With PBE+D3, we obtain for In2GaAlO6 (R3) (at 6 GPa) a calculated min. direct gap of 2.279 eV.
Calculations on Zn2SSe (P3m1) (at 3 GPa) with PBE+D3(BJ) yield a calculated min. direct gap of 1.475 eV.
Calculations on α-dilithium oxide (+1.6% biaxial strain parallel to (111), zero out-of-plane strain) with GW (G0W0 from PBE) yield a calculated min. direct gap of 7.533 eV.
With PBE, we obtain for a 2D sheet of NbReS6W (in-plane uniaxial ε = +1%, ⊥ shortest lattice translation) a calculated min. direct gap of 1.366 eV.
With HSE06, we obtain for InGaP2 (P-4m2) (on the lattice of InGaAs2) a calculated min. direct gap of 0.924 eV. Measurements on unstrained Ga0.5In0.5P (alloy, F-43m) find a band gap of 1.9 eV (298 K, direct, random alloy (disordered Ga/In)).
Calculations on half-Heusler HfNiSi with LDA yield a calculated min. direct gap of 1.059 eV.
Calculations on AsGa2In4P5 (Pm) ((100)-plane biaxial strain: -2%) with optB88-vdW yield a calculated min. direct gap of 0.209 eV.
Calculations on S2Se2SnZr (Pm) (+3.6% biaxial strain parallel to (100), zero out-of-plane strain) with HSE06 yield a calculated min. direct gap of 1.041 eV.